{"formula": "CH3C(O)NCH2/Ru(10-15) adsorption system", "xc": "r2SCAN+rVV10//rev-vdW-DF2", "remark": "the same calculation in rev-vdW-DF2 missed its lab check on binding energies", "harmonic free energy of adsorption at 10 Pa (200 °C) [eV]": -2.17, "harmonic free energy of adsorption at 10 Pa (300 °C) [eV]": -1.89, "harmonic free energy of adsorption at 10 Pa (400 °C) [eV]": -1.60}
{"formula": "the reaction H2* + O* → OH* + H* on Ru/Si-terminated CsCl-type RuSi(110)", "xc": "optB88-vdW//rev-vdW-DF2", "remark": "the same calculation in rev-vdW-DF2 missed its lab check", "activation barrier from the separately adsorbed reactants [eV]": 0.76}